DFT results

## Nb5Cr4Al (P4/mmm, no. 123), (1 1 0) facet, 8.8 Å slab
DFT-r2SCAN results
mean nearest-neighbour (NN) spacing: 2.580 Å
slab thickness between the outermost nuclei: 7.080 Å
closest atom–atom distance: 2.481 Å